Calculated properties

Crystal  Symmetry  System  Functional  Remark  CBM depth below vacuum [eV]
(100)-oriented Hg2MgS3 surface  No. 36  18.4 Å slab  HSE12  -  4.32
Ca2In2S5  P-3m1  sheet, 2 layers  LDA  -  5.12
(100)-oriented HgMgSe2 surface  No. 33  11.1 Å slab  GGA-PBEsol  -  4.51
InAlAsSb  P3m1  (11-20) surface, 10.8 Å film  HISS+SOC  -  3.75
(100)-oriented Hg3STe2 surface  No. 44  4.5 Å slab  GGA-PBEsol  -  3.85
Bi3InSb2Te9  No. 8  sheet, 2-layer stack  r2SCAN+D3(BJ)  doubtful  4.67
(11-20)-oriented As4Ga4InN surface  No. 160  3.9 Å slab  r²SCAN  -  3.42
(100)-oriented O6PtSr2Ti surface  No. 87  5.5 Å slab  HISS  -  3.54